When antiferroelectric KCN is calculated with PBE, the net magnetic moment is 0.00 μB/atom.
We ran HSE06 on BaSiH3 [C2/m] and found that its net magnetic moment is 0.00 μB/atom.